We ran RPBE on Cl substituting for Ni at the Σ5 (310)[001] symmetric tilt grain boundary in CsCl-type NiAl (1.29 solute atoms per nm²) (remark: not checked against measurements) and found that its most-stable-site segregation energy, bulk NiAl same-site reference, negative when bound is -1.64 eV.